At the r2SCAN level, ZnAlAsS [R3m] shows a largest principal value of the r2SCAN BTE lattice thermal conductivity tensor at room temperature of 17.56 W/mK.

According to r2SCAN+rVV10, Cd₃Mg₂TeS₄ [I-4m2, #119] has a largest principal value of the r2SCAN BTE lattice thermal conductivity tensor at room temperature of 5.04 W/mK.

At the r2SCAN level, scheelite WCaO₄ shows a largest principal value of the r2SCAN BTE lattice thermal conductivity tensor at room temperature of 2.92 W/mK and a lattice thermal conductivity enhancement on isotopic purification at room temperature (r2SCAN) of 0.36 %.

According to r2SCAN, Y₂CSe [P6₃/mmc, #194] (temperature: 300) has a largest principal value of the r2SCAN BTE lattice thermal conductivity tensor at room temperature of 8.64 W/mK, a directionally averaged lattice thermal conductivity κl at room temperature for a monoisotopic composition (Peierls–Boltzmann equation, r2SCAN) of 8.75 W/mK, a relative weight of four-phonon processes in the scattering of heat-conducting phonons at room temperature (r2SCAN Boltzmann transport) of 7.4 %, a phonon MFP at 50% of cumulative κL at room temperature from the Boltzmann transport equation with r2SCAN of 21.5 nm, a r2SCAN phonon thermal conductivity in the a direction at room temperature from Boltzmann transport theory of 8.64 W/mK and a κph(300 K) parallel to b from the Peierls–Boltzmann equation at the r²SCAN level of 8.64 W/mK.